DFT results

[harmonic transition-state theory on r2SCAN+rVV10//rev-vdW-DF2] the reaction HCOOH* → HCO* + OH* on Ru(0001) precovered with 1.9 (MeCp) per nm², 1.59 nm² cell (remark: the same calculation in rev-vdW-DF2 missed its lab check on clean surfaces' barriers; any barrier to entering the layer is left out): log₁₀ of the reaction probability per gas-surface collision at 300 °C, without blocking by the layer = 0.0
[harmonic transition-state theory on rev-vdW-DF2] ligand-release step Mo((CH3)3CN)2(N(CH3)2)2_ads → Mo((CH3)3CN)(N(CH3)2)2_ads + (CH3)3CN_ads on B-precovered Mo(321) (16.2 B per nm²), supercell area of 1.67 nm² (remark: this method missed its lab check on clean surfaces' barriers; the barrier may be far too high, as the path may not begin at the reactant's lowest pose; the surface itself rearranges; only an estimate, as no saddle converged; may be too fast, as any rise to the separated fragments isn't counted): log10 of the reactive sticking coefficient at 300 °C = 0.0